Calculations on the gas-phase reaction HfCl4 + CH3OH → Hf(CH3O)Cl3 + HCl with transition-state theory with Eckart tunneling on ωB97M-V//ωB97X-D3(BJ) (remark: this method missed its lab check on rates) yield a decadic logarithm of the reaction rate constant in cm³ per molecule per second at 100 °C in the high-pressure limit of -13.8, a decadic logarithm of the reaction rate constant in cm³ per molecule per second at 200 °C in the high-pressure limit of -13.8, a decadic logarithm of the reaction rate constant in cm³ per molecule per second at 300 °C in the high-pressure limit of -13.7 and a decadic logarithm of the reaction rate constant in cm³ per molecule per second at 400 °C in the high-pressure limit of -13.7.